Q: What does linear response in PBEsol give for PrMg2PdSn in I4/mmm?
A: The electron-phonon coupling strength is 0.28.

Task: estimate the linear response in PBEsol result for Pt₃SrBaLi in No. 160.
Answer: electron-phonon coupling strength 0.43

Q: What does linear response in PBEsol give for Ir2Pt7B in P-6m2?
A: The electron-phonon coupling strength is 0.49.

Task: estimate the linear response in PBEsol result for La₃Te₂I₂ in No. 166.
Answer: electron-phonon coupling strength 0.53

Q: What does linear response in PBEsol give for La₂TeI₂ in No. 166?
A: The electron-phonon coupling strength is 0.40.

Q: What does linear response in PBEsol give for Tl₃Na in No. 221?
A: The electron-phonon coupling strength is 1.29.

Task: estimate the linear response in PBEsol result for AuCaP in No. 194.
Answer: electron-phonon coupling strength 0.17

Q: What does linear response in PBEsol give for ThRhGe in I41md?
A: The electron-phonon coupling strength is 1.49.

Q: What does linear response in PBEsol give for Rh₃Ca₂As in No. 166?
A: The electron-phonon coupling strength is 0.41.